DFT results

Compound & Space group & System & Functional & Work function [eV] \\
\hline
Co$_2$ZnAl$_3$ & P4/mmm & (101) surface, film thickness 10.9 Å & PBEsol & 4.22 \\